DFT (r2SCAN) gives zinc blende AlN with Mg on 8.33% of the cation sites and Si on 8.33% of the cation sites (stress-free, one quasi-random Al40Mg4Si4N48 cell) (remark: not checked against measurements) a unit-cell parameter a of 4.377 Å.
r2SCAN-D4/SMD//B3LYP-D4 predicts that the aqueous reaction of the HF2⁻ ion with Sn(OH)3–OSi(OH)3 (a molecular model of tin silicate) to cleave the Sn–O linkage (microsolvated by 3 extra waters, 1 mol/L etchant, metal binds the entering ligand first) (remark: this method missed its lab check; the metal has fewer neighbors than in many solids, so may react far more easily than its film; the metal may hold too few waters; ωB97M-V's barriers on metals are below measured ones; forms with a further bridge, which can be much lower, were left out) has a Gibbs free energy barrier at 25 °C (largest rise from the reactants or any preceding minimum) of 50.0 kJ/mol and a base-10 logarithm of the per-bond Eyring rate in s⁻¹ at 25 °C and an etchant concentration of 1 mol L⁻¹ of 4.0.
RPBE on rescaled PBEsol geometries predicts that a suspended 0.61 nm diameter [2-1-10]-oriented nanowire of Co (cobalt) (P6_3/mmc) (7 atoms per unit cell, T = 300 K, transport along the wire axis) (remark: not checked against measurements) has a G_ball of 7.19 G₀, an area-normalized ballistic conductance of 1.80 ×10¹⁵ S/m², a ballistic conductance per unit area relative to bulk of 1.69, a fraction of bulk conductivity at the same constant scattering time of 1.68 and a majority-spin fraction of the ballistic conductance of 42 %.
LAK on r2SCAN geometries predicts that an O atom (bonded to 2 In and 3 Zn; 3.88 Å from the defect) at interstitial H (charge -1; as a hydroxyl; nearest metals In at 2.6 Å, Zn at 2.7 Å, In at 2.8 Å, Zn at 2.8 Å and Zn at 2.9 Å) in amorphous In-Zn mixed oxide with a molar In-to-Zn ratio of 1:2 (remark: such values missed their lab check; a learned potential made the glass; metals trap two of the electrons, and in HSE06 such forms are almost never as stable as charge +1; includes a lasting rearrangement of the glass) has a ¹⁷O quadrupole coupling C_Q (eQV_zz/h) of -3.07 MHz.
PBE0-D3(BJ)//ωB97X-D3(BJ) gives electron-impact cracking of BiCl3 gas to BiCl2⁺ + Cl + 2e⁻ (remark: not checked against measurements) a thermodynamic threshold energy at 0 K of 11.44 eV.
RPBE//rev-vdW-DF2 gives the reaction RhCp(CO)* → Rh(CO)* + (Cp)* on Si-terminated MnP-type RhSi(011) (axes b < a < c) (remark: a much lower path may exist; DFT didn't follow the whole path) an energy barrier for the surface reaction from the adsorbed initial state of 1.61 eV.
r2SCAN with HSE06 band edges gives a substitutional Mo impurity at the Si site (MoSi) in 4H-silicon carbide (at the 2a Wyckoff position with 4 C nearest neighbours, average distance 1.88 Å) (remark: less sure for a partly filled d or f shell; the host's gap may be too narrow) a (2+/+) charge transition level above the VBM of 0.80 eV, a (2+/+) charge transition level below the CBM of 2.33 eV, a (+/0) charge transition level above the VBM of 1.36 eV and a (+/0) charge transition level below the CBM of 1.77 eV.
rev-vdW-DF2//r2SCAN+rVV10 gives the reaction Si2H6 → SiH2(SiH3)* + H* (opening one of the surface's Si-Si bonds) on H-terminated Si(100)-(2×1), one H per surface dimer atom (1.18 nm² surface unit cell) (remark: not checked against measurements) a reaction energy before product desorption, relative to the separated reactants of -0.37 eV.